DFT results

An In atom (neighbours O at 2.11, 2.12 and 2.20 Å; nearest metal Zn at 2.98 Å; 2.15 Å from the defect) with the most spin in its sphere at an O vacancy holding one H (charge 0; as H on metal; the missing O was bonded to 1 In and 2 Zn; nearest metals Zn at 1.6 Å, Zn at 2.0 Å, In at 2.1 Å, Zn at 3.8 Å and In at 4.0 Å) in a-InGaZnO4 at a low density of 5.24 g/cm³ was studied in LAK on r2SCAN geometries (remark: not checked against measurements; a learned potential made the glass; it may ionize in a larger cell; the isotropic part lacks core polarization; this form is never the stable one in HSE06), where its a_iso(¹¹⁵In) equals 6850 MHz, its ¹¹⁵In A-tensor principal value (smallest by absolute value) equals 6777 MHz, its principal value of A(¹¹⁵In) with the second-largest magnitude equals 6778 MHz and its largest-magnitude eigenvalue of the In-115 hyperfine matrix equals 6993 MHz.